DFT results

## orthorhombic ordered Ta1.5Nb3.5Pd8 [Pmmm, orthorhombic]
r2SCAN meta-GGA results
heat of formation: -0.39 eV/atom

## tetragonal SnZrTe [P4/nmm, tetragonal]
r2SCAN+rVV10 results
heat of formation: -0.83 eV/atom

## InAlI4 [P21/m]
r2SCAN+rVV10 results
heat of formation: -0.70 eV/atom

## K2CuHgInS4 [C2/c]
r2SCAN meta-GGA results
heat of formation: -0.84 eV/atom

## NdBe2BN3H [P-62c]
r2SCAN meta-GGA results
heat of formation: -1.12 eV/atom

## bismuthinite (Bi2S3) [Pnma]
r2SCAN+D4 results
heat of formation: -0.45 eV/atom
measured: formation enthalpy = -0.2966 eV/atom (bismuthinite)

## rhombohedral Hf3Cu4O8 [R-3m, rhombohedral]
r2SCAN meta-GGA results
heat of formation: -2.31 eV/atom

## Hf2NbSi2 [P4/mbm]
r2SCAN meta-GGA results
heat of formation: -0.86 eV/atom

## trigonal Te2Se [P-3m1, trigonal]
r2SCAN meta-GGA results
heat of formation: 0.10 eV/atom

## triclinic Al5Cd4CsTe12 [P1, triclinic]
HSE06+D3 results
heat of formation: -0.59 eV/atom

## monoclinic AlZn6AgTe2S6 [Cm, monoclinic]
r2SCAN meta-GGA results
heat of formation: -0.81 eV/atom

## tetragonal ZrBaSeS2 [P4/mbm, tetragonal]
r2SCAN+rVV10 results
heat of formation: -2.08 eV/atom

## Ba7InV16O40(SeO3)8 [Pmn21]
r2SCAN meta-GGA results
heat of formation: -2.27 eV/atom

## WMoO6 [P-6]
r2SCAN+rVV10 results
heat of formation: -2.12 eV/atom

## tetragonal RuSrLi2Si [P4/nmm, tetragonal]
r2SCAN meta-GGA results
heat of formation: -0.38 eV/atom

## tetragonal CuCaSb [P4/nmm, tetragonal]
r2SCAN+rVV10 results
heat of formation: -0.73 eV/atom

## monoclinic Mg8Ag15TlGe8Se32 [P2, monoclinic]
HSEsol results
heat of formation: -0.55 eV/atom

## trigonal Al2Ni3Li [P-3m1, trigonal]
r2SCAN meta-GGA results
heat of formation: -0.48 eV/atom

## Mg8In11Sn8As27 [I-4m2]
r2SCAN+rVV10 results
heat of formation: -0.36 eV/atom

## monoclinic Ce2Sr6O9 [C2/m, monoclinic]
r2SCAN meta-GGA results
heat of formation: -3.15 eV/atom

## monoclinic CrGa16Ni7S32 [C2/m, monoclinic]
r2SCAN+rVV10 results
heat of formation: -0.76 eV/atom

## trigonal MgTa2O6 (magnesium tantalate) [P321, trigonal]
r2SCAN meta-GGA results
heat of formation: -3.12 eV/atom

## trigonal MoTeSe [P31c, trigonal]
rev-vdW-DF2 results
heat of formation: -0.43 eV/atom

## rhombohedral AlMg3CuS5 [R3m, rhombohedral]
r2SCAN meta-GGA results
heat of formation: -1.32 eV/atom

## hexagonal Pt2MgSi [P6_3/mmc, hexagonal]
r2SCAN meta-GGA results
heat of formation: -0.80 eV/atom

## AlCrTi2Ta2O12 [Cmmm]
HSE06 hybrid DFT results
heat of formation: -2.96 eV/atom

## tetragonal Cu3VO4 (copper(I) vanadate) [I-42m, tetragonal]
r2SCAN+U+rVV10 results
heat of formation: -1.26 eV/atom

## triclinic TaTi10Zr4Cs8SiAsO35 [P1, triclinic]
r2SCAN meta-GGA results
heat of formation: -3.05 eV/atom

## Zn2FeInO5 [P63/mmc]
HSE06 hybrid DFT results
heat of formation: -1.62 eV/atom

## rhombohedral ZrKO2 [R-3m, rhombohedral]
r2SCAN meta-GGA results
heat of formation: -2.62 eV/atom

## K3WO5 [Pnma]
r2SCAN+U results
heat of formation: -2.02 eV/atom

## monoclinic TiPtS4 [P2/m, monoclinic]
r2SCAN+rVV10 results
heat of formation: -0.91 eV/atom